Computed values

[r²SCAN] Ca4Mn3Zn [No. 25], pressurized to 4.5 GPa: maximum first-shell bond length around zinc = 2.639 Å, volume change = -12.54 %